Computed values

With hybrid DFT (HSE06), we obtain for GeSn3S7Te (P3m1) a calculated band gap of 0.00 eV.

Calculations on Mg2Pt2Ga (Immm) with rSCAN yield a calculated band gap of 0.00 eV.

With DFT-LDA, we obtain for Pt$_{3}$Ni$_{2}$ (P$\bar{1}$) (FM ordering) a calculated band gap of 0.00 eV.

With hybrid DFT (HSE06), we obtain for Mn$_{2}$RuAuSb$_{2}$ (P$\bar{4}$m2) (uniaxially strained by +3% along [110]) a calculated band gap of 0.00 eV.